DFT results

Compound	Space group	Case	Functional	Remark	Surface formation energy [J/m²]
HfZrN2	P-6m2	(11-20) surface, 9.4 Å film	vdW-DF-C09	doubtful: it includes the strain energy of another functional's geometry	3.2